Simulation summary

crystal, space group, functional, atomisation energy per atom calculated with AFQMC [eV/atom], correlation share of E_coh [%], experiment
α-quartz SiO2, P3221, AFQMC on cohesion (with the RPA's size correction), 6.47, 29, "cohesive energy = 446 kcal/mol (quartz, 298 K)"